First-principles data

[r²SCAN on HSE06 geometries] monoclinic gallium sesquioxide, missing Ga atom, charge +1, spin 1, on the Ga site with 4 O at a mean 1.84 Å, about C1 symmetry, nucleus: Ga with 6 O at 1.91 to 2.08 Å, 1.99 Å from the atom with the most spin (remark: a lower, rearranged state exists; the state is in doubt; the isotropic part lacks core polarization; in a test radical the isotropic part was over 25% off the all-electron value): isotropic ⁶⁹Ga hyperfine coupling a = -41.5 MHz, axial ⁶⁹Ga hyperfine coupling b (A∥ = a + 2b) = -0.47 MHz
[PBEsol on HSE06 geometries] wurtzite GaN [P63mc], As on N's site, charge +1, spin 1/2, about C1 symmetry, nucleus: Ga with 3 N at 1.92 to 1.93 Å and 1 As at 2.28 Å, 2.28 Å from the atom with the most spin (remark: the isotropic part lacks core polarization): isotropic ⁶⁹Ga hyperfine coupling a = -32.5 MHz, axial ⁶⁹Ga hyperfine coupling b (A∥ = a + 2b) = 1.72 MHz